Calculated properties

orthorhombic SnNi<sub>3</sub> (space group No. 59), hydrogen interstitial defect by DFT (r2SCAN) → binding energy of one added H atom -0.16 eV, volume that one added H atom takes up 2.9 Å³, change of the cell's net moment with one H atom added 0.00 μB
monoclinic Al<sub>13</sub>Mo<sub>5</sub> (space group No. 12), hydrogen interstitial defect by DFT (r2SCAN) → binding energy of one added H atom 0.14 eV, volume that one added H atom takes up 2.5 Å³, change of the cell's net moment with one H atom added -0.77 μB
tetragonal PtNi<sub>8</sub> (space group No. 139), hydrogen interstitial defect by DFT (r2SCAN) (remark: in a cell of 18 atoms) → binding energy of one added H atom -0.20 eV, volume that one added H atom takes up 2.0 Å³
VWNi2B2 (space group Pmn21), interstitial H by DFT (r2SCAN) → binding energy of one added H atom -0.85 eV, volume that one added H atom takes up 2.3 Å³, change of the cell's net moment with one H atom added 0.00 μB